Formula  Space group  Case  Functional  Remark  Result
InP (indium phosphide)  -  diffusion of the B_In-Vac_In complex, path: the lowest for long-range travel, charge -3  DFT-HSE06  -  migration barrier 2.87 eV
W (tungsten)  -  diffusion of the Ti_W-Vac_W complex, path: the lowest for long-range travel  DFT-PBEsol  -  migration barrier 1.79 eV
Ta₂C (tantalum hemicarbide)  P3̄m1, no. 164  vacancy-mediated migration of ruthenium, substituting for Ta, as a complex with a vacant Ta site  PBEsol on r²SCAN geometries  not checked against measurements; a structure wasn't relaxed in its final electronic state; activation energies built on it missed their lab check  migration barrier (within the (001) plane) 2.87 eV; upper bound on the migration barrier (in all three dimensions) 3.48 eV; top of the highest hop in which the guest moves (above the lowest guest-vacancy pair) 2.87 eV
Sc adatom on Al-terminated L12 Al3Sc(210)  -  ideal bulk truncation, energetically most favorable termination  DFT-r2SCAN  this method missed its lab check on pure metals' adatoms; uses lower magnetic states in which it wasn't relaxed; this ideal face wouldn't be stable in equilibrium  migration barrier (along [001]) 0.80 eV
cubic Sc2O3  Ia-3  H migration by the interstitial mechanism, path: the lowest for long-range travel, charge +1  DFT-HSE06  not checked against measurements  migration barrier 0.93 eV; migration volume (positive if pressure raises the barrier) 1.0 Å³; slope of the migration barrier with tensile biaxial strain in the (001) plane (minimum over orientations) -52 meV/%; slope of the migration barrier with tensile biaxial strain in the (001) plane (maximum over orientations) 39 meV/%; slope of the migration barrier with tensile strain under uniaxial stress along [110] (minimum over orientations) -33 meV/%; slope of the migration barrier with tensile strain under uniaxial stress along [110] (maximum over orientations) 19 meV/%
o-hafnium oxide  Pca2₁, no. 29  diffusion of the F_O-Vac_O complex, path: the lowest for long-range travel along one line, charge +3  DFT-PBEsol  the pair may not be bound; not checked against measurements  migration barrier 0.56 eV
TiN (titanium nitride)  Fm3̄m, no. 225  Taᵢ migration  optB86b-vdW on r²SCAN geometries  not checked against measurements; a lower path may be missing  migration barrier (in all three dimensions) 2.53 eV; solution energy at the highest saddle (against bulk Ta) 12.45 eV
Mo2N  I41/amd  Cu migration by the vacancy mechanism, on Mo's site, paired with a vacancy of Mo  PBEsol on r²SCAN geometries  not checked against measurements; the host's order may not be its lowest; the perfect host can distort, which makes this less sure; activation energies built on it missed their lab check  migration barrier (in all three dimensions) 2.77 eV; top of the highest hop in which the guest moves (above the lowest guest-vacancy pair) 0.08 eV
Nb₂N (diniobium nitride)  P3̄1m, no. 162  Alᵢ migration  HSE06 on r²SCAN geometries  not checked against measurements; a hybrid on so coarse a k-mesh is unreliable in a metal  migration barrier (within the (001) plane) 2.11 eV
CuAl2  I4/mcm  Al on Cu's site paired with one Cu vacancy  DFT-r2SCAN  this method missed its lab check on diffusion in compounds  migration barrier (in the basal plane) 1.55 eV; activation energy of diffusion, formation plus migration (in the basal plane, stoichiometric crystal at 300 °C) 3.00 eV; migration barrier (along c) 0.94 eV; activation energy of diffusion, formation plus migration (along c, stoichiometric crystal at 300 °C) 2.40 eV
cubic diamond (carbon)  -  Wᵢ migration, path: the lowest for long-range travel, charge 0  DFT-PBEsol  -  migration barrier 3.83 eV
Ir (iridium)  -  Cᵢ migration, path: the lowest for long-range travel  RPBE  -  migration barrier 1.47 eV
NiAl (nickel monoaluminide)  Pm3̄m, no. 221  vacancy-mediated migration of sodium, substituting for Ni, as a complex with a vacant Ni site  DFT-r2SCAN  not checked against measurements; an upper bound; activation energies built on it missed their lab check  migration barrier (in all three dimensions) 2.88 eV; top of the highest hop in which the guest moves (above the lowest guest-vacancy pair) 1.20 eV
MoSi₂ (molybdenum disilicide)  I4/mmm, no. 139  vacancy-mediated migration of tungsten, substituting for Mo, as a complex with a vacant Mo site  RPBE on r²SCAN geometries  not checked against measurements; a structure wasn't relaxed in its final electronic state; activation energies built on it missed their lab check  migration barrier (within the (001) plane) 6.24 eV; upper bound on the migration barrier (in all three dimensions) 8.49 eV; top of the highest hop in which the guest moves (above the lowest guest-vacancy pair) 6.24 eV
VN  P-6m2  Ru migration by the vacancy mechanism, on N's site, paired with a vacancy of N  HSE06 on r²SCAN geometries  not checked against measurements; an upper bound; a lower path may be missing; a hybrid on so coarse a k-mesh is unreliable in a metal; activation energies built on it missed their lab check  migration barrier (within the (001) plane) 3.41 eV
NiSi (nickel monosilicide)  Pnma, no. 62  vacancy-mediated migration of cobalt, substitutional on the Si site, paired with a Si vacancy, b < a < c setting  RPBE on r²SCAN geometries  not checked against measurements; an upper bound; activation energies built on it missed their lab check  migration barrier (along [010]) 0.76 eV; upper bound on the migration barrier (in all three dimensions) 1.40 eV; top of the highest hop in which the guest moves (above the lowest guest-vacancy pair) 0.33 eV
diffusion of the Ni self-interstitial along the Σ11 (113)[1-10] symmetric tilt grain boundary in fluorite NiSi2  -  -  RPBE  not checked against measurements; the defect's lowest form includes an antisite, and might come apart  migration barrier (along [1-10]) 0.56 eV
MgO  Fm-3m  Al migration by the interstitial mechanism, path: the lowest for long-range travel, charge +3  DFT-PBEsol  not checked against measurements  migration barrier 1.11 eV; migration volume (positive if pressure raises the barrier) 0.1 Å³; slope of the migration barrier with tensile biaxial strain in the (001) plane -1 meV/%; slope of the migration barrier with tensile strain under uniaxial stress along [110] (minimum over orientations) -10 meV/%; slope of the migration barrier with tensile strain under uniaxial stress along [110] (maximum over orientations) 9 meV/%
ordered Hf₀.₅Zr₀.₅O₂  Pc, no. 7  Mgᵢ migration, an ordered alloy, path: the lowest for long-range travel along one line, charge +2  DFT-HSE06  not checked against measurements  migration barrier 2.51 eV
Al6Re  Cmcm  Re vacancy  RPBE  the same calculation in r2SCAN missed its lab check on diffusion in compounds; a lower path may exist; may not be converged with the cell's size  migration barrier (along a) 4.00 eV; activation energy of diffusion, formation plus migration (along a, stoichiometric crystal at 300 °C) 5.06 eV; migration barrier (along b) 4.00 eV; activation energy of diffusion, formation plus migration (along b, stoichiometric crystal at 300 °C) 5.06 eV; migration barrier (along c) 4.15 eV; activation energy of diffusion, formation plus migration (along c, stoichiometric crystal at 300 °C) 5.21 eV
AlRe₂  I4/mmm, no. 139  interstitial rhenium (Reᵢ)  RPBE  the same calculation in r2SCAN missed its lab check on diffusion in compounds; a lower path may exist  migration barrier (in the basal plane) 0.80 eV; activation energy of diffusion, formation plus migration (in the basal plane, stoichiometric crystal at 300 °C) 8.45 eV; migration barrier counted from the lowest metastable state on its path (in the basal plane) 0.32 eV; migration barrier (along c) 0.79 eV; activation energy of diffusion, formation plus migration (along c, stoichiometric crystal at 300 °C) 8.44 eV
TiSi₂ (titanium disilicide)  Fddd, no. 70  vacancy-mediated migration of aluminum, replacing silicon, with a silicon-site vacancy as its partner, axes labelled in order of increasing length a, b, c  optB86b-vdW on r²SCAN geometries  not checked against measurements; activation energies built on it missed their lab check  migration barrier (in all three dimensions) 0.69 eV; top of the highest hop in which the guest moves (above the lowest guest-vacancy pair) 0.48 eV
HfN (hafnium nitride)  Fm3̄m, no. 225  vacancy-mediated migration of aluminum, substituting for N, as a complex with a vacant N site  HSE06 on r²SCAN geometries  not checked against measurements; a hybrid on so coarse a k-mesh is unreliable in a metal; activation energies built on it missed their lab check  migration barrier (in all three dimensions) 2.85 eV; top of the highest hop in which the guest moves (above the lowest guest-vacancy pair) 2.85 eV
Al vacancy on Al-terminated L12 Al3Zr(110)  -  ideal bulk truncation, energetically most favorable termination  DFT-PBEsol  the same calculation in r2SCAN missed its lab check on pure metals' adatoms  migration barrier (along [001]) 0.99 eV; activation energy of diffusion, formation plus migration (along [001], stoichiometric crystal at 300 °C) 1.40 eV; migration barrier (across [001]) 0.93 eV; activation energy of diffusion, formation plus migration (across [001], stoichiometric crystal at 300 °C) 1.34 eV